Simulation summary

Pnma SrIn2O4(001) on P42/mnm SnO2(110), fit 3 / r2SCAN+rVV10 / work of separation 1.70 J/m² / shortest distance across 2.05 Å / interface dipole -2.15 eV
P63/mmc Pr(0001) on P4/mbm YB4(100) / r2SCAN+rVV10 / work of separation 2.98 J/m² / shortest distance across 2.77 Å / contact potential -0.418 eV
rhombohedral PdCoO2(0001) grown on orthorhombic SnWO4(010) / r2SCAN+rVV10 (remark: this method failed a lab check: work of separation) / work of separation 1.74 J/m²
cubic SrTiO3(100) grown on tetragonal BaTe3(001) / r2SCAN+rVV10 / work of separation 0.370 J/m² / shortest distance across 2.22 Å / interface dipole -1.89 eV
cubic Nb3Te(110) grown on hexagonal Ti2InN(0001) / r2SCAN+rVV10 / work of separation 4.03 J/m² / shortest distance across 2.38 Å / contact potential -1.33 eV
Cd0.125Zn0.875Te/Ga0.1875Al0.8125Sb heterojunction, strained to Al0.125Ga0.875Sb (110) / HSE06 with spin–orbit coupling / hole barrier from the first layer into the second -0.497 eV / computed first layer's gap 1.84 eV / computed second layer's gap 1.37 eV
W3Mo13 in Amm2 / r2SCAN meta-GGA / density 11.90 g/cm³ / energy above competing phases 3 meV/atom / cohesive energy 6.07 eV/atom / states at Fermi level 0.48 per eV per atom
tetragonal Cu2CdSnTe4(001) grown on cubic MgSe(100) / r2SCAN+rVV10 with HSE06 band edges / valence offset (film less substrate) 1.10 eV / conduction offset (film less substrate) -0.922 eV
SnGe3 in P-4m2 / r2SCAN meta-GGA / work of adhesion to Zn(0001) by r2SCAN 0.76 J/m² / wetting ratio with Zn(0001) by r2SCAN 0.982
interface between Mo and AlGaAs2(001) / r2SCAN meta-GGA / interface energy 1.48 J/m²
cubic MgO(100) grown on rhombohedral KDyS2(10-14) / r2SCAN+rVV10 / work of separation 0.358 J/m² / shortest distance across 2.84 Å / interface dipole 0.311 eV
hexagonal InGaO3(10-12) grown on cubic BaS(100) / r2SCAN+rVV10 / work of separation 0.765 J/m² / shortest distance across 2.47 Å / interface dipole 1.27 eV
cubic PbS(100) grown on tetragonal MgSiAs2(110), fit 3 / r2SCAN+rVV10 with HSE06 band edges / valence offset (film less substrate) 0.546 eV / conduction offset (film less substrate) -0.768 eV
orthorhombic RuP2(010) grown on rhombohedral AlF3(10-11) / r2SCAN+rVV10 / work of separation 0.847 J/m² / shortest distance across 2.21 Å / interface dipole -2.15 eV
a-Al2O3 with a Mo3Sn metal gate / r2SCAN with HSE06 band edges (remark: a learned potential made the glass; doubtful) / hole barrier 4.14 eV
Pm-3m TaIr3(111) on R3m MoS2(0001) / r2SCAN+rVV10 with HSE06 band edges (remark: this method failed a lab check: a barrier's change between two metals on one substrate) / electron barrier 0.481 eV / hole barrier 0.930 eV